Computed values

- SiHCl2 adsorbed on Si-terminated CoSi2(111) precovered with 1.8 PF3 per nm², 1.12 nm² cell: rev-vdW-DF2 d_min(Si–Co), adsorbate Si to surface Co 2.31 angstrom, shortest Si(adsorbate)–Si(surface) bond length 2.86 angstrom, Cl–Si bond distance in the adsorbate 2.11 angstrom, Si–H bond distance in the adsorbate 1.50 angstrom
- adsorbed SiHI₂ on the Co/Si-terminated (100) surface of CoSi at a cyclopentadienyl precoverage of 1.9 nm⁻², slab cell with a surface area of 1.56 nm²: rev-vdW-DF2 d_min(Si–Co), adsorbate Si to surface Co 2.22 angstrom, shortest Si(adsorbate)–Si(surface) bond length 2.72 angstrom, d_min(H–Co), adsorbate H to surface Co 1.57 angstrom, d_min(I–Co), adsorbate I to surface Co 2.61 angstrom, longest I-Si bond length in the adsorbate 2.80 angstrom, Si–H bond distance in the adsorbate 1.76 angstrom